Calculated properties

Within r²SCAN, an extra He atom in amorphous WSi2 (in one cell, at the most stable site, with nearby atoms Si 2.50, Si 2.50, Si 2.58, Si 2.59, Si 2.61, Si 2.62, Si 2.62, W 2.94, W 2.95, W 3.32, W 3.32, W 3.52 Å away) (remark: a learned potential made the glass) is found to have a QTAIM charge on He of -0.09 e, an approximate partial atomic volume of helium of 4.1 Å^3 and a maximum atomic displacement in the host (occurring for Si) of 0.21 Å.